First-principles data

With r2SCAN-L, we obtain for Ti4C2SnP (space group P-6m2) a calculated bandgap of 0.00 eV.

Calculations on ordered MoS1.5Te0.5 (space group Pm) with rVV10 yield a formation energy per atom of -0.75 eV atom⁻¹.

Calculations on iron tetrafluoride (space group Cmmm) (+0.75% [100] uniaxial strain) with rVV10 (remark: not the ground state; doubtful: two programs disagree under rVV10) yield a calculated bandgap of 0.33 eV.

With DFT (PBEsol), we obtain for Ti2Ta4CN5 (space group P3m1) a total magnetic moment per atom of 0.06 μB/atom.